| formula | symmetry | method | remark | result |
|---|---|---|---|---|
| Cs1 Fr2 Te2 | R-3m | r²SCAN+rVV10 | - | net spin moment 0.00 μB per atom |
| KAgS | P4/nmm | HSE06 | - | computed smallest direct band-gap energy Eg,dir 1.71 eV |
| F6 Mn1 Pd1 Tl2 | P4/mmm | HSE06 | - | formation energy from the elements -2.04 eV atom⁻¹ |
| Fe1 K1 S5 Sc2 | P3m1 | r2SCAN | - | formation energy from the elements -1.61 eV atom⁻¹ |
| alpha-rubidium tetrafluoroaluminate | P4/mbm | an optimally tuned hybrid with spin-orbit coupling | - | computed energy band gap 12.98 eV |
| C1 Ir1 Sc3 | Pm-3m | PBE | - | formation energy from the elements -0.53 eV atom⁻¹ |
| Au1 Bi2 Lu3 Tm3 | P-62m | r2SCAN | 4f moments left out | net spin moment 0.47 μB per atom |
| Cl11 Lu2 Sc7 | Amm2 | r2SCAN | - | crystal density 3.21 g/cm3; E_hull (compound itself excluded from the hull) 60 meV atom⁻¹; cohesive energy (E_coh) 4.37 eV atom⁻¹; density of states at the Fermi energy 0.23 per eV per atom |
| CsMnCl3 | R-3m | r²SCAN+U+rVV10 | - | computed smallest direct band-gap energy Eg,dir 4.49 eV |
| F6 Fe1 Li1 Mg1 | Pc | HSE06 | - | HSE06 band gap 5.20 eV |
| RbPbCl3 (rubidium lead trichloride) | Pnma | r²SCAN+rVV10 | - | formation energy from the elements -1.80 eV atom⁻¹ |
| As3 S1 Sc2 Zr2 | P4/mmm | r2SCAN | - | formation energy from the elements -1.55 eV atom⁻¹ |